Simulation summary

When GdVO<sub>3</sub> in Pnma is calculated with r2SCAN+U, the formation energy is -3.23 eV/atom.